r²SCAN predicts that NbWSiC3 (P3m1) ((10-10) plane strained biaxially by +1.6%, remaining dimensions unchanged) has a density of states within about 0.2 eV of the Fermi energy of 0.412 states/eV per atom, a strain energy of 10.55 meV atom⁻¹ and a mean in-plane normal stress in the tension-positive convention of 8.251 GPa.
r²SCAN predicts that Y2Fe4Si3Ge (Amm2) has a density of states within about 0.2 eV of the Fermi energy of 0.809 states/eV per atom.
r2SCAN+SOC gives MgRh3In2 (P-3m1) a density of states within about 0.2 eV of the Fermi energy of 0.241 states/eV per atom.
r2SCAN+rVV10+SOC predicts that Hf2S2SeTe (P3m1) has a density of states within about 0.2 eV of the Fermi energy of 0.204 states/eV per atom.
LDA+SOC gives RhAg (Pm-3m) a density of states within about 0.2 eV of the Fermi energy of 1.660 states/eV per atom, an average electron speed at the Fermi level of 2.735 10⁵ m/s and a largest local spin magnetic moment μ_spin of 0.628 Bohr magnetons.
HSE06 gives VTa (P4/nmm) (in the VW lattice) a density of states within about 0.2 eV of the Fermi energy of 1.106 states/eV per atom and an average electron speed at the Fermi level of 5.125 10⁵ m/s.
LDA gives NaBaTa2O6 (P4/mmm) a density of states within about 0.2 eV of the Fermi energy of 0.160 states/eV per atom.
HSE06 gives SnSiGe2 (P3m1) (at a pressure of 1.5 GPa) a density of states within about 0.2 eV of the Fermi energy of 0.012 states/eV per atom.
HSE06 predicts that Ti2NbAl5 (Pmmm) has a density of states within about 0.2 eV of the Fermi energy of 0.275 states/eV per atom, a Voigt–Reuss–Hill shear modulus of 89.77 GPa, a modulus of elasticity (Hill average) of 217.9 GPa, a Poisson's ratio (Hill) of 0.213, a polycrystalline longitudinal elastic wave velocity vl of 7.643 km/s and a shear sound speed (polycrystalline) of 4.613 km/s.
LDA predicts that Ti3RuCN3 (R3m) has a density of states within about 0.2 eV of the Fermi energy of 0.514 states/eV per atom.
SCAN gives HfTaMg2 (P4/mmm) a density of states within about 0.2 eV of the Fermi energy of 0.986 states/eV per atom and an average electron speed at the Fermi level of 3.417 10⁵ m/s.
GGA-PBEsol predicts that FeCoNi2 (P4/mmm) (-1% equibiaxial strain in (001)) has a density of states within about 0.2 eV of the Fermi energy of 0.738 states/eV per atom, an average electron speed at the Fermi level of 3.344 10⁵ m/s, a spin polarization around the Fermi energy of -48.21 %, a largest local spin magnetic moment μ_spin of 2.692 Bohr magnetons, a strain energy of 2.115 meV atom⁻¹ and a mean in-plane normal stress in the tension-positive convention of -3.636 GPa.